Computed values

Task: estimate the DFT-LDA result for trigonal Re₂SeTe₃ [#156] (remark: doubtful: it includes the strain energy of another functional's geometry).
Answer: formation energy from the elements 0.3 eV atom⁻¹